Computed values

Q: What does harmonic transition-state theory on rev-vdW-DF2 give for the decomposition of surface-bound HCOOH to surface-bound COOH and H on Mo(110) with 1.8 coadsorbed CH$_2$CHCHCH$_2$ per nm² (1.12 nm² cell) (remark: this method missed its lab check on clean surfaces' barriers; the layer has a lower arrangement that the search missed; the barrier may be too high, as the path starts above the reactants' lowest state; any barrier to entering the layer is left out)?
A: The log10(s$_r$) at 300 °C, with s$_r$ the reactive sticking coefficient without blocking by the layer is 0.0.

Q: What does harmonic transition-state theory on RPBE//rev-vdW-DF2 give for IrH(CO)$_4$* → Ir(CO)$_4$* + H* on Ir(111) precovered with 7.8 O/nm² (1.03 nm² cell) (remark: the layer rearranges into a higher form than its reference, and a lower one may exist; may be too fast, as any rise to the separated fragments isn't counted)?
A: The log10(s$_r$) at 300 °C, with s$_r$ the reactive sticking coefficient without blocking by the layer is -13.7.

Task: estimate the harmonic transition-state theory on r2SCAN+rVV10//rev-vdW-DF2 result for the decomposition of CH$_3$CH$_2$OH* into CH$_3$CH$_2$O* and H* over Ru(0001) with MeCp preadsorbed at 1.9 × 10¹⁴ cm⁻² (1.59 nm² cell) (remark: the same calculation in rev-vdW-DF2 missed its lab check on clean surfaces' barriers; any barrier to entering the layer is left out).
Answer: log10(s$_r$) at 300 °C, with s$_r$ the reactive sticking coefficient without blocking by the layer -0.1

Q: What does harmonic transition-state theory on RPBE//rev-vdW-DF2 give for the reaction Ni(PF3)4* → Ni(PF3)3* + PF3* on Ni/Si-terminated NiSi(111) precovered with 13.0 Si per nm² (1.54 nm² cell) (remark: the surface itself rearranges; the search may have missed a lower arrangement of the layer)?
A: The common logarithm of the reaction probability per molecule striking the surface from the gas at 300 °C is -16.5.

Task: estimate the harmonic transition-state theory on RPBE//rev-vdW-DF2 result for the decomposition of adsorbed Si$_3$H$_8$ to adsorbed SiH$_3$SiH$_2$SiH$_2$ and adsorbed H on silicon-terminated C54 TiSi$_2$(111) with 15.4 preadsorbed fluorine atoms per square nanometer (1.36 nm² cell) (remark: the layer has a lower arrangement that the search missed; the surface itself rearranges; counts from the reactant's rearranged layer; may include a further rebuilding of the surface).
Answer: log10(s$_r$) at 300 °C, with s$_r$ the reactive sticking coefficient without blocking by the layer -26.2

Q: What does harmonic transition-state theory on optB88-vdW//rev-vdW-DF2 give for the reaction Al(CH3)2Cl* → Al(CH3)Cl* + CH3* on Al/Ni-terminated NiAl(110) precovered with 3.0 Me-amd per nm² (1.64 nm² cell, Me-amd: N,N'-dimethylacetamidinate) (remark: the same calculation in rev-vdW-DF2 missed its lab check on clean surfaces' barriers; any barrier to entering the layer is left out; may be too fast, as any rise to the separated fragments isn't counted)?
A: The log10(s$_r$) at 300 °C, with s$_r$ the reactive sticking coefficient without blocking by the layer is -9.3.

Q: What does harmonic transition-state theory on r2SCAN+rVV10//rev-vdW-DF2 give for the reaction Rh(Me-amd)(CO)$_2$* → Rh(CH$_3$NC(CH$_3$)NCH$_2$)(CO)$_2$* + H* on Rh(111) precovered with 6.4 CH$_3$ per nm² (1.57 nm² cell, Me-amd: N,N'-dimethylacetamidinate) (remark: the same calculation in rev-vdW-DF2 missed its lab check on clean surfaces' barriers; any barrier to entering the layer is left out; the slab's lower magnetic state isn't used; may be too fast, as any rise to the separated fragments isn't counted)?
A: The log10(s$_r$) at 300 °C, with s$_r$ the reactive sticking coefficient without blocking by the layer is 0.0.

Q: What does harmonic transition-state theory on r2SCAN+rVV10//rev-vdW-DF2 give for the surface reaction MoOCl$_4$_ad → MoOCl$_3$_ad + Cl_ad on Si-terminated Mo$_3$Si(110) in the presence of 17.7 coadsorbed Mo per nm² (1.35 nm² cell) (remark: the same calculation in rev-vdW-DF2 missed its lab check on clean surfaces' barriers; may be too fast, as any rise to the separated fragments isn't counted)?
A: The common logarithm of the reaction probability per molecule striking the surface from the gas at 300 °C is 0.0.

Task: estimate the harmonic transition-state theory on RPBE//rev-vdW-DF2 result for the reaction Sc(Me-amd)Cp2* → ScCp2* + Me-amd* on Al/Sc-terminated Al3Sc(111) precovered with 10.3 Sc per nm² (2.03 nm² cell, Me-amd: N,N'-dimethylacetamidinate) (remark: the barrier may be far too high, as the path may not begin at the reactant's lowest pose; may be too fast, as any rise to the separated fragments isn't counted).
Answer: common logarithm of the reaction probability per molecule striking the surface from the gas at 300 °C -7.2

Task: estimate the harmonic transition-state theory on r2SCAN+rVV10//rev-vdW-DF2 result for the reaction Co(iPr-dad)2* → Co(CH3CH(CH3)NCHCNCH(CH3)CH3)(iPr-dad)* + H* on Co/Si-terminated CoSi(100) precovered with 5.1 Cl per nm² (1.56 nm² cell, iPr-dad: 1,4-diisopropyl-1,4-diazabutadiene) (remark: the same calculation in rev-vdW-DF2 missed its lab check on clean surfaces' barriers; the barrier may be far too high, as the path may not begin at the reactant's lowest pose; the energy of spin polarization is rev-vdW-DF2's; any barrier to entering the layer is left out; the slab's lower magnetic state isn't used; may be too fast, as any rise to the separated fragments isn't counted).
Answer: log10(s$_r$) at 300 °C, with s$_r$ the reactive sticking coefficient without blocking by the layer -1.1

Task: estimate the harmonic transition-state theory on optB88-vdW//rev-vdW-DF2 result for NH$_3$* dissociation to NH$_2$* and H* on the Al/Co-terminated CoAl(110) surface at a preadsorbed AlCl coverage of 6.6 nm⁻² (0.91 nm² cell) (remark: the same calculation in rev-vdW-DF2 missed its lab check on clean surfaces' barriers; any barrier to entering the layer is left out).
Answer: log10(s$_r$) at 300 °C, with s$_r$ the reactive sticking coefficient without blocking by the layer -5.0

Q: What does harmonic transition-state theory on r2SCAN+rVV10//rev-vdW-DF2 give for the reaction Si$_2$Cl$_6$* → 2 SiCl$_3$* on Si-terminated tetragonal MoSi$_2$(112) precovered with 9.7 O per nm² (1.24 nm² cell) (remark: the same calculation in rev-vdW-DF2 missed its lab check on clean surfaces' barriers; the surface itself rearranges; counts from the reactant's rearranged layer; the top may be too high, as its layer is in a higher form than the reactant's; the search may have missed a lower arrangement of the layer; may include a further rebuilding of the surface; a lower path may have been missed; only an estimate, as no saddle converged; may be too fast, as any rise to the separated fragments isn't counted)?
A: The log10(s$_r$) at 300 °C, with s$_r$ the reactive sticking coefficient without blocking by the layer is -21.0.

Task: estimate the harmonic transition-state theory on rev-vdW-DF2 result for the reaction SiH2I2* → SiHI2* + H* on Si-terminated MnP-type RhSi(011) (axes b < a < c) precovered with 10.1 F per nm² (1.58 nm² cell) (remark: this method missed its lab check on clean surfaces' barriers; the layer has a lower arrangement that the search missed; the barrier may be too high, as the path starts above the reactants' lowest state; the surface itself rearranges; counts from the reactant's rearranged layer; the top may be too high, as its layer is in a higher form than the reactant's; may include a further rebuilding of the surface).
Answer: log10(s$_r$) at 300 °C, with s$_r$ the reactive sticking coefficient without blocking by the layer -12.7

Q: What does harmonic transition-state theory on RPBE//rev-vdW-DF2 give for the surface reaction NbI$_5$_ad → NbI$_4$_ad + I_ad on Si-terminated NbSi$_2$(10$\bar{1}$2) in the presence of 7.8 coadsorbed Cl per nm² (1.53 nm² cell) (remark: the layer has a lower arrangement that the search missed; the surface itself rearranges; counts from the reactant's rearranged layer; the top may be too high, as its layer is in a higher form than the reactant's; any barrier to entering the layer is left out; no saddle, as the path falls straight to the products; may be too fast, as any rise to the separated fragments isn't counted)?
A: The log10(s$_r$) at 300 °C, with s$_r$ the reactive sticking coefficient without blocking by the layer is -12.4.

Task: estimate the harmonic transition-state theory on rev-vdW-DF2 result for the surface reaction TaF$_5$_ad → TaF$_4$_ad + F_ad on Si-terminated TaSi$_2$(10$\bar{1}$2) in the presence of 6.5 coadsorbed I per nm² (1.53 nm² cell) (remark: this method missed its lab check on clean surfaces' barriers; the search may have missed a lower arrangement of the layer; may be too fast, as any rise to the separated fragments isn't counted).
Answer: log10(s$_r$) at 300 °C, with s$_r$ the reactive sticking coefficient without blocking by the layer -13.4

Q: What does harmonic transition-state theory on RPBE//rev-vdW-DF2 give for the reaction Co(acac)2* → Co(acac)* + acac* on Si-terminated CoSi2(111) precovered with 16.1 Si per nm² (1.49 nm² cell, acac: acetylacetonate) (remark: the barrier may be too high, as the path starts above the reactants' lowest state; the program warned about an electronic state; may be too fast, as any rise to the separated fragments isn't counted)?
A: The common logarithm of the reaction probability per molecule striking the surface from the gas at 300 °C is -15.0.

Task: estimate the harmonic transition-state theory on r2SCAN+rVV10//rev-vdW-DF2 result for the reaction Ru(chd)(CO)3* → Ru(chd)(CO)2* + CO* on Al-terminated RuAl(100) precovered with 14.9 Al per nm² (1.61 nm² cell, chd: 1,3-cyclohexadiene) (remark: the same calculation in rev-vdW-DF2 missed its lab check on clean surfaces' barriers; the saddle has no imaginary mode on a rigid slab; the layer is metastable; may be too fast, as any rise to the separated fragments isn't counted).
Answer: common logarithm of the reaction probability per molecule striking the surface from the gas at 300 °C 0.0

Q: What does harmonic transition-state theory on optB88-vdW//rev-vdW-DF2 give for Ni(CH$_2$CHCH$_2$)$_2$_ad → Ni(CH$_2$CHCH$_2$)_ad + CH$_2$CHCH$_2$_ad on Cl-precovered NiSi$_2$(111) (Si-term., 7.8 Cl_ad/nm²) (1.15 nm² cell) (remark: the same calculation in rev-vdW-DF2 missed its lab check on clean surfaces' barriers; the surface itself rearranges; the layer rearranges into a higher form than its reference, and a lower one may exist; may be too fast, as any rise to the separated fragments isn't counted)?
A: The log10(s$_r$) at 300 °C, with s$_r$ the reactive sticking coefficient without blocking by the layer is -8.4.